Relaxed structures from a DFT study of the reaction (CH3)2NNH2* → CH3N(CH2)NH2* + H* on Ru(0001) precovered with 4.9 C2H5 per nm²

They can include metastable forms and reference structures, such as a clean host or a free molecule. Learned potentials proposed many of the starting structures, and made any amorphous part.

A slab (C10H25Ru64), relaxed in rev-vdW-DF2 with the first 32 atoms held:
99
Lattice="10.8425 0 0 -5.4212 9.3898 0 0 0 25" pbc="T T F"
Ru 0 1.565 6
Ru 2.711 1.565 6
Ru 5.421 1.565 6
Ru 8.132 1.565 6
Ru -1.355 3.912 6
Ru 1.355 3.912 6
Ru 4.066 3.912 6
Ru 6.777 3.912 6
Ru -2.711 6.26 6
Ru 0 6.26 6
Ru 2.711 6.26 6
Ru 5.421 6.26 6
Ru -4.066 8.607 6
Ru -1.355 8.607 6
Ru 1.355 8.607 6
Ru 4.066 8.607 6
Ru 1.355 0.783 8.138
Ru 4.066 0.783 8.138
Ru 6.777 0.783 8.138
Ru 9.487 0.783 8.138
Ru 0 3.13 8.138
Ru 2.711 3.13 8.138
Ru 5.421 3.13 8.138
Ru 8.132 3.13 8.138
Ru -1.355 5.477 8.138
Ru 1.355 5.477 8.138
Ru 4.066 5.477 8.138
Ru 6.777 5.477 8.138
Ru -2.711 7.825 8.138
Ru 0 7.825 8.138
Ru 2.711 7.825 8.138
Ru 5.421 7.825 8.138
Ru 5.404 6.244 10.25
Ru -1.366 8.589 10.248
Ru 0.012 1.559 10.263
Ru 2.706 1.555 10.271
Ru 5.434 1.553 10.278
Ru 8.148 1.552 10.28
Ru -1.335 3.919 10.265
Ru 1.357 3.902 10.293
Ru 4.078 3.908 10.266
Ru 6.779 3.909 10.251
Ru 2.724 6.231 10.256
Ru -2.696 6.263 10.271
Ru -0.005 6.271 10.251
Ru -4.062 8.611 10.274
Ru 1.337 8.61 10.264
Ru 4.079 8.613 10.284
Ru 1.328 0.752 12.325
Ru 4.051 0.766 12.334
Ru 6.815 0.781 12.349
Ru 0 3.104 12.333
Ru 2.731 3.127 12.339
Ru 8.145 3.149 12.307
Ru 1.338 5.477 12.323
Ru 6.736 5.492 12.304
Ru -2.692 7.827 12.319
Ru 2.683 7.805 12.288
Ru 5.441 7.814 12.342
Ru 9.447 0.791 12.393
Ru 5.36 3.058 12.363
Ru -1.38 5.428 12.389
Ru 4.114 5.503 12.373
Ru 0.028 7.759 12.368
C 4.268 2.304 14.1
C 5.185 6.188 14.13
C 1.155 7.112 14.086
H 3.926 1.193 14.203
H 1.365 5.984 14.231
H 2.213 7.544 14.203
H 7.339 0.601 14.293
C 8.438 0.941 14.303
H 3.277 2.844 14.308
H 8.126 3.871 14.317
C -1.824 4.572 14.323
H 6.208 5.697 14.283
H 5.453 7.304 14.259
H 8.368 1.989 14.625
H -0.184 3.087 14.563
H -2.24 5.439 14.87
C -0.695 3.916 15.116
H 3.787 8.485 15.225
C 9.114 0.165 15.439
H 5.921 1.712 15.38
C 5.15 2.492 15.354
H 5.67 3.459 15.362
H 0.087 4.638 15.386
H 4.008 4.816 15.381
C 4.37 5.851 15.395
H -0.588 7.096 15.401
C 0.417 7.539 15.368
H 0.293 8.631 15.398
H 3.485 6.495 15.468
H 10.133 0.551 15.594
H -1.064 3.449 16.05
H 4.554 2.414 16.281
H 4.967 5.997 16.314
H 0.967 7.229 16.276
H 8.558 0.278 16.39
